Simulation summary

[harmonic transition-state theory on RPBE//rev-vdW-DF2] SiI2CH3(a) → SiICH3(a) + I(a) on the Mo(110) facet (remark: the saddle is mainly another motion than the bond's breaking; a reactant or product has no intact minimum; further bonds break past the saddle): log10 of the forward rate coefficient in s⁻¹ at 200 °C = 11.3, log10 of the forward rate coefficient in s⁻¹ at 300 °C = 11.5, log10 of the forward rate coefficient in s⁻¹ at 400 °C = 11.6
[harmonic transition-state theory on RPBE//rev-vdW-DF2] dissociation step *Al(CH3)Cl2 → *AlCl2 + *CH3 on the (211) facet of Rh: log10 of the forward rate coefficient in s⁻¹ at 200 °C = 12.1, log10 of the forward rate coefficient in s⁻¹ at 300 °C = 12.2, log10 of the forward rate coefficient in s⁻¹ at 400 °C = 12.2, log10 of the backward rate constant in site⁻¹ s⁻¹ at 300 °C and unit coverages = 7.3, log10 of the reactive sticking probability at 300 °C = 0.0
[harmonic transition-state theory on r2SCAN+rVV10//rev-vdW-DF2] hydrogen transfer from CH3O* to the Sc/Si-terminated ScSi(010) surface (c < a < b axis convention) to give HCHO* and H* (remark: the same calculation in rev-vdW-DF2 missed its lab check on barriers): log10 of the forward rate coefficient in s⁻¹ at 200 °C = -0.1, log10 of the forward rate coefficient in s⁻¹ at 300 °C = 2.1, log10 of the forward rate coefficient in s⁻¹ at 400 °C = 3.6, log10 of the backward rate constant in site⁻¹ s⁻¹ at 300 °C and unit coverages = 5.9
[harmonic transition-state theory on r2SCAN+rVV10//rev-vdW-DF2] bond cleavage in CH3C(CH2)(CH3)NH2* yielding CH3C(CH2)2NH2* and H* on the Mo/N-terminated (001) facet of β-phase Mo2N (remark: the same calculation in rev-vdW-DF2 missed its lab check on barriers): log10 of the forward rate coefficient in s⁻¹ at 200 °C = 7.3, log10 of the forward rate coefficient in s⁻¹ at 300 °C = 8.2, log10 of the forward rate coefficient in s⁻¹ at 400 °C = 8.9, log10 of the backward rate constant in site⁻¹ s⁻¹ at 300 °C and unit coverages = 4.1
[harmonic transition-state theory on r2SCAN+rVV10//rev-vdW-DF2] the reaction CH2C(C)NCHC* → CHC(C)NCHC* + H* on Ni(111) (remark: the same calculation in rev-vdW-DF2 missed its lab check on barriers): log10 of the forward rate coefficient in s⁻¹ at 200 °C = 6.7, log10 of the forward rate coefficient in s⁻¹ at 300 °C = 7.9, log10 of the forward rate coefficient in s⁻¹ at 400 °C = 8.7, log10 of the backward rate constant in site⁻¹ s⁻¹ at 300 °C and unit coverages = 8.6
[harmonic transition-state theory on RPBE//rev-vdW-DF2] *Al(C2H5)2Cl → *Al(C2H5)Cl + *C2H5 on the Al-terminated (100) facet of RuAl (remark: the saddle has no imaginary mode on a rigid slab): log10 of the forward rate coefficient in s⁻¹ at 200 °C = 7.8, log10 of the forward rate coefficient in s⁻¹ at 300 °C = 8.7, log10 of the forward rate coefficient in s⁻¹ at 400 °C = 9.4, log10 of the backward rate constant in site⁻¹ s⁻¹ at 300 °C and unit coverages = 8.6, log10 of the reactive sticking probability at 300 °C = -4.0
[harmonic transition-state theory on RPBE//rev-vdW-DF2] c-[C(CC)CHCHCHCHCH]* + O* → c-[C(CC)CCHCHCHCH]* + OH* on Ru(10-15): 200 °C forward rate constant per site at unit coverages, log10(k/s⁻¹) = -3.1, 300 °C forward rate constant per site at unit coverages, log10(k/s⁻¹) = -0.3, 400 °C forward rate constant per site at unit coverages, log10(k/s⁻¹) = 1.7, log10 of the backward rate constant in site⁻¹ s⁻¹ at 300 °C and unit coverages = 3.5
[harmonic transition-state theory on optB88-vdW//rev-vdW-DF2] the reaction cyclo[CH(SiI2)CHCHCHCH]* → (Cp)* + SiI2* on Si-terminated tetragonal MoSi2(112) (remark: the same calculation in rev-vdW-DF2 missed its lab check on barriers; the surface itself rearranges): log10 of the forward rate coefficient in s⁻¹ at 200 °C = 2.1, log10 of the forward rate coefficient in s⁻¹ at 300 °C = 4.2, log10 of the forward rate coefficient in s⁻¹ at 400 °C = 5.7